{"formula": "(001) facet of SnF₄", "case": "ligand transfer F* + TiCl4 → Cl* + TiFCl3, which hands Cl to a top Sn atom (originally bonded to 6 F), 1.65 nm^2 surface supercell", "xc": "r2SCAN+rVV10", "Cl-Sn distance at the transition state (a bond that the reaction forms) [Å]": 2.84, "Ti-F distance at the transition state (a bond that the reaction forms) [Å]": 2.21, "Ti-Cl distance at the transition state (a bond that the reaction breaks) [Å]": 2.33, "F-Sn distance at the transition state (a bond that the reaction breaks) [Å]": 1.95, "lower bound on the transition state's imaginary frequency [cm-1]": 57}